| Compound | Space group | System | Method | Remark | Result |
|---|---|---|---|---|---|
| W2VReS8 | Pmm2 | P substituting for S (site 4 of 4), 1 in 16 | rVV10 | - | substitutional energy 1.7 eV |
| YAgOSe | R-3m | P_{Se} defect, on 1 of 8 sublattice sites | PBEsol | doubtful: the moment doesn't fit the electron count, so bands are partly filled on this k-mesh | cell spin magnetic moment 0.554 Bohr magnetons; highest spin moment of any atom 0.128 Bohr magnetons |
| La2ZnVO6 (lanthanum zinc vanadium oxide) | R-3 | In_{Zn} defect, on 1 of 4 sublattice sites | SCAN+rVV10 | - | cell spin magnetic moment 5 Bohr magnetons; highest spin moment of any atom 1.200 Bohr magnetons |
| InGaN2 | - | (100) film, about 8 Å thick ({11-20} on the underlying hexagonal axes), with Sc for the outermost In | HSE06 | - | ionization energy 5.1 eV |